First-principles data

## Mg2Al2S5 (space group P-3m1)
optB86b-vdW results
net moment: 0.00 μB per atom

## SrCr2VO6 (space group Cmc21)
r²SCAN+U results
volume: 13.1 Å³ per atom